Calculated properties

We ran binary-encounter-Bethe (BEB) theory on Hartree-Fock orbitals with an ωB97M-V threshold on gaseous PdH(hfac) (name: (hexafluoroacetylacetonato)hydridopalladium) (remark: not checked against measurements) and found that its ionization rate constant K_iz for Maxwellian electrons at T_e = 2 eV is 1.9e-16 m³/s, its ionization rate constant K_iz for Maxwellian electrons at T_e = 3 eV is 1.7e-15 m³/s, its ionization rate constant K_iz for Maxwellian electrons at T_e = 5 eV is 1.4e-14 m³/s and its ionization rate constant K_iz for Maxwellian electrons at T_e = 10 eV is 9.1e-14 m³/s.
When the band of the Mo-N stretch of NH2 bonded to Mo and N (mixed with the skeletal bend at NH bonded to two Mo and N; one mode per cell) at the reacting site after the step N2H4 → NHNH2* + H* (N2H4 dissociates at a bond to H) on Mo(110), with half a layer of O in threefold hollows (2×1) (1.1 nm² cell) is calculated with r²SCAN+rVV10 (remark: not checked against measurements; the product may have lower forms), the out-of-plane IR intensity per cell is 0.0 km/mol.
We ran rev-vdW-DF2 on the reaction Co(tmeda)Cl2* → Co(tmeda)Cl* + Cl* on Co/Si-terminated CoSi(100) precovered with 2.6 N(CH3)2 per nm² (1.56 nm² cell, tmeda: tetramethylethylenediamine) (remark: this method missed its lab check on clean surfaces' barriers; any barrier to entering the layer is left out; no saddle was found on the path) and found that its peak energy of the proposed reaction pathway with respect to the gaseous reactant is -2.03 eV.
When titanium disilicide in Cmcm, No. 63 (C49 (a < c < b), (001)/[100] shear system, other stresses relaxed) is calculated with r2SCAN (remark: past the first instability in r2SCAN), the separation of the neighboring silicon atoms pulled apart most when sheared to 17.5% strain is 2.793 angstrom, the separation of the neighboring silicon atoms pulled apart most when sheared to 21% strain is 2.866 angstrom, the separation of the neighboring silicon atoms pulled apart most when sheared to 24.5% strain is 2.941 angstrom and the separation of the neighboring silicon atoms pulled apart most when sheared to 28% strain is 3.018 angstrom.
We ran HSE06-D3(BJ)//r²SCAN+rVV10 on the ligand transfer F* + SiH2Cl2 → Cl* + SiH2FCl, which hands Cl to a top Ga atom (originally bonded to 3 F and 2 O) on (010) surface of fluorinated β-Ga₂O₃, 11.6 F atoms/nm² (1.37 nm^2 surface supercell) (remark: r2SCAN+rVV10 missed its lab check on barriers; a lower path may exist; the surface is metastable, as it has a lower form) and found that its barrier height measured from the adsorbed state is 0.07 eV, its energy of the transition state relative to the isolated reactants is -0.73 eV and its barrier for the reverse step, starting from the adsorbed products is 0.21 eV.
We ran harmonic transition-state theory on RPBE//rev-vdW-DF2 on scission of surface-bound CHCHCCHCHC into surface-bound CHCHCCHCH and a carbon adatom on Rh(100) and found that its log10 of the rate constant of the forward reaction in s⁻¹ at 200 °C is 4.4, its log10 of the rate constant of the forward reaction in s⁻¹ at 300 °C is 5.9, its log10 of the rate constant of the forward reaction in s⁻¹ at 400 °C is 7.0 and its log10 of the reverse rate coefficient in s⁻¹ per surface site at 300 °C, for unit coverages of the reacting species is 0.6.
We ran RPBE on Ta replacing Al at the Σ11(113)[11̄0] symmetric tilt GB of L1_2-Al₃Sc (solute coverage of one atom per 1.11 nm²) (remark: not checked against measurements) and found that its Rice-Wang strengthening energy per solute atom (positive = strengthening, negative = embrittling), solute left at its as-cleaved site is 2.07 eV.
We ran PBEsol ΔSCF on r²SCAN+rVV10 geometries on a surface O atom (bonded to H and 2 Zr; donating an H bond to I; 0.1 Å above the adsorbate-free surface's top heavy atom) beside reacted HI (split into I (on Zr) and H (on O)) on clean m-ZrO₂(1̄11) (at a coverage of 0.75/nm²) (remark: its lab check passed, but had no case like this; other products may be lower) and found that its O 1s BE (vs. E_vac of the adsorbate-free surface, one-point calibration to experiment) is 536.56 eV and its E_B(O 1s) − E_B(substrate O 1s) is 1.22 eV.
We ran r²SCAN+rVV10//PBE0-D3(BJ) on the gas-phase reaction CH2CCHNCH2 → CH2NCHCCH + H (remark: not checked against measurements) and found that its 298 K enthalpy of reaction is 334.2 kJ/mol.
When a nearest-neighbor Hf_Al–Li_Al pair in aluminum nitride (charge 0, spin 1/2, about C1 symmetry, nucleus: Li with 4 N at 1.92 to 2.26 Å, part of the defect, 2.26 Å from the atom with the most spin) is calculated with HSE06, the ⁷Li A-tensor eigenvalue with the smallest absolute value is 4.50 MHz, the ⁷Li A-tensor eigenvalue with the second-largest absolute value is -5.82 MHz and the largest-magnitude principal component of the ⁷Li HFC tensor is -5.85 MHz.
We ran r2SCAN on O migration by the interstitial mechanism in Ta4N5 in I4/m (at the highest saddle for diffusion along [001], O next to 1 N, host N displaced off the lattice sites) and found that its minimum O-N distance is 1.36 angstrom, its O offset from the closest perfect-lattice N position (a vacancy) is 0.75 angstrom and its jump length λ of the oxygen atom is 1.09 angstrom.
We ran r²SCAN on r²SCAN+rVV10 geometries on an N atom (in C4H11N; bonded to 2 H and C, and to Si of the surface; donating 2 H bonds to Cl) of reacted tBuNH2 (bonded to the surface, from which Cl came loose) on Cl-covered Si(100)-p(2×1) with all dimers doubly occupied (one Cl per dimer Si) (at a coverage of 0.85/nm²) (remark: other products may be lower) and found that its N Bader charge (ground state) is -1.44 e, its final-state Bader charge of N, including the core-hole charge is -1.40 e and its Bader electron gain ΔN of the adsorbate in response to core ionization (overestimates the transferred charge) is 0.26.
We ran DD-r²SCAN on a nearest-neighbor C_O–Sr_Hf pair in ferroelectric orthorhombic hafnium oxide (lowest-energy configuration for each charge state) (remark: the supercell may bias an open shell's anisotropy; not checked against measurements) and found that its sensitivity of the defect formation energy to biaxial tensile strain in the (001) plane, charge state +1, electron chemical potential at the VBM is -227 meV/% and its slope of defect formation energy vs. tensile strain, uniaxial stress along [100], charge +1, Fermi level at the valence band edge is -120 meV/%.
When an MFM capacitor at V = 0 (film: Pca21 Hf₀.₅Zr₀.₅O₂ (001), both electrodes: Ti (0001)) (thickness: 8 cation planes, alloy: ordered, electrodes: hcp Ti strained to the film, model: abrupt single-domain, P reference: cubic fluorite) is calculated with RPBE on r²SCAN+rVV10 geometries (remark: the same calculation in r2SCAN+rVV10 missed its lab check; includes any change in the interface's bonding), the electron barrier change ΔΦ_n upon polarization switching (away from the electrode minus toward it) is 0.47 eV.
We ran rev-vdW-DF2 on SiH₂I₂ adsorbed on Si-terminated IrSi(011) (axes b < a < c) precovered with 8.9 Cl per nm² (cell cross-section 1.57 nm^2) (remark: it may split as it lands) and found that its I–Si bond distance in the adsorbate is 2.45 angstrom and its Si–H bond distance in the adsorbate is 1.49 angstrom.
When the gas-phase reaction W(NH₂)F₅ + NH₃ → W(NH₂)₂F₄ + HF is calculated with r²SCAN-D4//ωB97X-D3(BJ) (ωB97X-V for some structures) (remark: the same calculation in ωB97M-V missed its lab check on activation energies), the Δ‡H at 298 K (singlet PES, referenced to separated reactants) is 56.3 kJ/mol.